[r2SCAN] rhombohedral lead iridium oxide Pb3Ir4O14 (space group R-3m): density = 10.28 g/cm³, energy above competing phases = 8 meV/atom, cohesive energy = 4.65 eV/atom, states at Fermi level = 0.34 per eV per atom